First-principles data

crystal & system & functional & remark & ¹¹⁵In quadrupole coupling C_Q (eQV_zz/h) [MHz] & asymmetry parameter η of the electric field gradient tensor \\
\hline
amorphous InGaZnO$_{4}$ quenched at 3 K/ps & In atom (neighbours O at 2.00, 2.06 and 2.23 Å; H at 1.83 Å; nearest metal Zn at 3.24 Å; 1.83 Å from the defect) at an O vacancy holding one H (charge +1; as H on metal; the missing O was bonded to 2 In and 1 Zn; nearest metals Zn at 2.1 Å, In at 2.1 Å, In at 2.1 Å, Ga at 3.0 Å and Zn at 3.5 Å) & LAK on r2SCAN geometries & such values missed their lab check, which had only other elements; a learned potential made the glass & -341 & 0.74 \\